Crystal	System	Method	Remark	TS energy referenced to the separated reactants, neutral dangling bond and gas-phase HCl [eV]
In dangling bond (back-bonded to two As and one O) near the HfO2/In-terminated InAs(001) interface	0.3 Å into the InAs from interface 1, the upper cation-terminated (001) face of InAs against HfO2, total charge 0, reaction: In• + HCl → In-Cl + H	r2SCAN+rVV10	one path at one site in one model; the released atom ends up bonded, not free; not checked against measurements	0.41